Within PBEsol, diffusion of Bi along the Rh(111)–α-quartz SiO2(0001) coincidence boundary, SiO2 being O-terminated (periodic interface cell with 13:4 surface cells, 13.9° between the lattices, SiO2 strain -1.5% × -1.5%) (remark: the same calculation in r2SCAN missed its lab check; an idealized interface) is found to have a migration barrier of the pair of substitutional Bi and a vacancy on Rh sites (along [-101]) of 2.84 eV and a migration barrier of the pair of substitutional Bi and a vacancy on Rh sites (along [1-21]) of 2.84 eV.